We ran r²SCAN+rVV10 with HSE06 band edges on the As(01-12)/ML MoSi2N4 junction (remark: this method failed a lab check: a barrier's change between two contacts, against spectra) and found that its electron barrier height is 0.766 eV and its hole barrier height is 1.611 eV.
When a fcc Al(100) contact to monoclinic Ga2O3(100) is calculated with r²SCAN+rVV10 with HSE06 band edges (remark: this method failed a lab check: a barrier's change between two metals on one substrate), the electron barrier height is -0.05 eV and the hole barrier height is 4.22 eV.
When P63/mmc Re(10-11) on I-42d ZnSiAs2(110) is calculated with r²SCAN+rVV10 with HSE06 band edges (remark: this method failed a lab check: a barrier's change between two metals on one substrate), the electron barrier height is 0.83 eV and the hole barrier height is 0.86 eV.
We ran r2SCAN meta-GGA on a-HfO2 with a Ca3Sr metal gate (remark: a learned potential made the glass) and found that its Φm,vac (separated metal slab) is 2.784 eV.
When Rh(111) on Y2Si2O7(111) (thortveitite structure) is calculated with r²SCAN+rVV10 (remark: this method failed a lab check: a work of adhesion's change between two substrates), the interfacial work of separation is 1.00 J/m², the W_adh (upper limit 2 × metal surface energy) is 1.00 J/m² and the contact angle (CA) is 129 degrees.
When a cubic SrPd2(100) contact to orthorhombic K2Se3(010) is calculated with r²SCAN+rVV10 with HSE06 band edges (remark: this method failed a lab check: a barrier's change between two metals on one substrate), the electron barrier height is 0.14 eV and the hole barrier height is 1.34 eV.
When silicon occupying the germanium site at the interface of GaAs grown on (110)-oriented germanium (sheet concentration of 1.46×10¹⁴ atoms/cm²) is calculated with HSE06 hybrid DFT, the interfacial segregation energy (Ge bulk reference) is -0.04 eV and the shift in band alignment of GaAs with respect to germanium is -0.02 eV.
When Fm-3m NiSi2(110) on P21/c ZnAs2(100) is calculated with r²SCAN+rVV10 with HSE06 band edges (remark: this method failed a lab check: a barrier's change between two metals on one substrate), the electron barrier height is 0.54 eV and the hole barrier height is 0.34 eV.
We ran r²SCAN+rVV10 on cubic LaN(100) with a cubic ZnSe(100) overlayer and found that its interfacial work of separation is 1.06 J/m², its shortest nearest-neighbour distance across the interface is 1.95 Å and its interface dipole Δ is 2.11 eV.
When R-3m SrCN2(01-12) on P4/nmm WO3(001) is calculated with r²SCAN+rVV10 with HSE06 band edges, the hole barrier from SrCN2 into WO3 is 1.60 eV and the electron barrier from WO3 into SrCN2 is 4.34 eV.
When a film of Cu(111) on Ti-terminated CaTiO3(010) is calculated with r²SCAN+rVV10, the interfacial distance is 1.93 Å.
We ran r²SCAN+rVV10 with HSE06 band edges on the cubic SrTiO3(100)/tetragonal SnO(001) heterojunction and found that its hole barrier from SrTiO3 into SnO is -1.83 eV and its electron barrier from SnO into SrTiO3 is 1.27 eV.
When Os(0001) on ZrO2-ended BaZrO3(001) (cubic perovskite structure) is calculated with r²SCAN+rVV10 with HSE06 band edges, the electron barrier height is 2.05 eV.
When orthorhombic Pd3Te2(110) with a cubic Co2MnSi(111) overlayer is calculated with r²SCAN+rVV10, the interfacial work of separation is 3.24 J/m², the shortest nearest-neighbour distance across the interface is 2.55 Å and the work function of Co2MnSi minus that of Pd3Te2 is -0.88 eV.
We ran r²SCAN+rVV10 on cubic Ca3SnO(110) with a tetragonal Co2B(101) overlayer and found that its shortest nearest-neighbour distance across the interface is 2.51 Å and its interface dipole Δ is 2.20 eV.
We ran r2SCAN meta-GGA on the β-Ga2O3(-201)–TaNi2 interface and found that its specific interfacial energy is 0.06 J/m².
We ran r²SCAN+rVV10 on tetragonal AgIn5Se8(001) with a cubic YPt3(100) overlayer and found that its shortest nearest-neighbour distance across the interface is 2.41 Å and its interface dipole Δ is -1.50 eV.
We ran r²SCAN+rVV10 with dielectric-dependent hybrid r²SCAN band edges on the tetragonal CdSnAs2(110)/tetragonal CuGaTe2(110) heterojunction (remark: not checked against measurements) and found that its hole barrier from CdSnAs2 into CuGaTe2 is -0.19 eV and its electron barrier from CuGaTe2 into CdSnAs2 is -1.14 eV.
When cubic LaAlO3(110) with a cubic TaC(100) overlayer is calculated with r²SCAN+rVV10, the shortest nearest-neighbour distance across the interface is 2.08 Å and the interface dipole Δ is 0.38 eV.
We ran r²SCAN+rVV10 on orthorhombic Si2CN4(100) with a fcc Au(111) overlayer (remark: this method failed a lab check: work of separation) and found that its interfacial work of separation is 0.85 J/m².
When post-perovskite CaPtO3(010) with a tetragonal NbPd3(101) overlayer is calculated with r²SCAN+rVV10, the shortest nearest-neighbour distance across the interface is 1.83 Å and the interface dipole Δ is -2.91 eV.
When a bcc Ta(110) contact to cubic AlAs(110) is calculated with r²SCAN+rVV10 with HSE06 band edges (remark: this method failed a lab check: a barrier's change between two metals on one substrate), the electron barrier height is 0.73 eV and the hole barrier height is 1.25 eV.
When Pm-3m KHgF3(110) on Fddd Ag2SO4(011) is calculated with r²SCAN+rVV10, the interfacial work of separation is 0.60 J/m², the shortest nearest-neighbour distance across the interface is 2.21 Å and the interface dipole Δ is 0.05 eV.
We ran r²SCAN+rVV10 on a film of Rh(001) on KMgF3(110) and found that its interfacial distance is 2.15 Å.